A15 IrV3 (Pm-3n)
functional: PBEsol
density of states within about 0.4 eV of the Fermi level: 0.827 states/eV per atom

RhW3B3 (Cmcm), W_Rh[0] center, 42 atoms per supercell
functional: r²SCAN-L
density of states within about 0.4 eV of the Fermi level: 0.393 states/eV per atom

Sn4Ge3Si5 (Pmm2), V_Ge[0] center (site 2 of 3), 24 atoms per supercell
functional: PBEsol
density of states within about 0.4 eV of the Fermi level: 0.244 states/eV per atom

SnNi2Ti (Fm-3m)
functional: r²SCAN+SOC
density of states within about 0.4 eV of the Fermi level: 0.614 states/eV per atom

V4GeSiN2 (P-6m2)
functional: r2SCAN
density of states within about 0.4 eV of the Fermi level: 0.742 states/eV per atom

NiIn4 (R-3m), Zn substituting for In (12-fold site), 1 in 28
functional: HSE06
density of states within about 0.4 eV of the Fermi level: 0.361 states/eV per atom

AgPdF4 (C2/c), Se_F center (2-fold site), 1 of 16 replaced
functional: r2SCAN
density of states within about 0.4 eV of the Fermi level: 0.272 states/eV per atom

ZnCs2Cl2F3 (Cmmm)
functional: PBEsol
density of states within about 0.4 eV of the Fermi level: 0.332 states/eV per atom

A15 PtTi3, Mo_Pt center, 1 of 8 replaced
functional: r2SCAN
density of states within about 0.4 eV of the Fermi level: 1.210 states/eV per atom

cobalt(II) telluride (P4/nmm), Cl_Te center, 1 of 16 replaced
functional: HSE06
density of states within about 0.4 eV of the Fermi level: 0.544 states/eV per atom

Hf6Ta4Ga5Ge (C2), middle pair
functional: PBEsol
density of states within about 0.4 eV of the Fermi level: 0.462 states/eV per atom
interaction energy of the pair (negative for attraction): 0.028 eV

ZrTi6Sn4 (R-3m), neutral Sn vacancy (10-fold site), 33-atom cell
functional: HSE06
density of states within about 0.4 eV of the Fermi level: 0.701 states/eV per atom

Cu5Rh2 (P-1), H_i[0] center, 28 atoms per supercell
functional: optPBE-vdW
density of states within about 0.4 eV of the Fermi level: 0.886 states/eV per atom

Al6CrTi (P4/mmm), V_Al[0] center (next to 8 Al and 4 Ti), 32 atoms per supercell
functional: PBEsol
density of states within about 0.4 eV of the Fermi level: 0.597 states/eV per atom
spin polarisation near the Fermi level: 3.36 %
net spin moment of the cell: 6.476 μB
largest spin moment on one atom: 1.895 μB

ScPt3Al2 (P63/mmc)
functional: HSE12s
density of states within about 0.4 eV of the Fermi level: 0.207 states/eV per atom

Ag6Pt5 (Cm), Al_Pt center (next to 8 Ag and 4 Pt), 1 of 15 replaced
functional: HSE06
density of states within about 0.4 eV of the Fermi level: 0.353 states/eV per atom

Ru2SrP2 (I4/mmm), B_i[0] center, 25 atoms per supercell
functional: r²SCAN-L
density of states within about 0.4 eV of the Fermi level: 0.349 states/eV per atom

AuIrTi (C2/m), Ag_Ir center, 1 of 12 replaced
functional: BLYP
density of states within about 0.4 eV of the Fermi level: 0.584 states/eV per atom

scandium digermanide (C2/c), Al_Ge center (site 2 of 3), 1 of 32 replaced
functional: PBEsol
density of states within about 0.4 eV of the Fermi level: 0.404 states/eV per atom

C15 NbCr2 (Fd-3m), Pb substituting for Nb, 1 in 8
functional: LDA
density of states within about 0.4 eV of the Fermi level: 1.039 states/eV per atom

Rh3Mn2Mg (P4/mmm), Rh_Mn[0] center, 24 atoms per supercell
functional: optB88-vdW
density of states within about 0.4 eV of the Fermi level: 0.941 states/eV per atom
spin polarisation near the Fermi level: 42.66 %
largest spin moment on one atom: 3.369 μB

AgPt9Mg2 (P4/mmm)
functional: r2SCAN
density of states within about 0.4 eV of the Fermi level: 0.733 states/eV per atom

AgCu2Al (P4mm), neutral Cu vacancy (9-fold site), 32-atom cell
functional: PBEsol+D3(BJ)
density of states within about 0.4 eV of the Fermi level: 0.278 states/eV per atom

AgAu2PdCa4 (R-3m), V_Ag[0] center, 32 atoms per supercell
functional: HSE06
density of states within about 0.4 eV of the Fermi level: 0.472 states/eV per atom